When wurtzite MgTe is calculated with hybrid DFT (HSE06), the calculated direct band gap is 3.38 eV, the calculated E_gap with SO coupling is 3.09 eV and the calculated direct band gap with SOC is 3.09 eV. Experimentally, MgTe (P63mc) has a band gap of 3.49 eV (β, wurtzite, direct).